DFT results

AlO$_{3}$Sc perovskite by vdW-DF3-opt2 => modulus of elasticity in shear (isotropic) 124 GPa, aggregate Young's modulus 313 GPa, orientation-averaged Poisson's ratio 0.260, C11 440 GPa, C12 152 GPa, C13 135 GPa [measured: shear modulus = 140 GPa (perovskite, isotropic aggregate value)]
triclinic B$_{2}$Fe$_{2}$O$_{5}$ (P$\bar{1}$) by vdW-DF-cx => formation energy -1.76 eV atom⁻¹